Within hybrid DFT (HSE06), CdLaCuAsP [Cm] (cell parameters taken from MgLaCuAsP) is found to have a calculated minimum direct energy gap of 1.538 eV.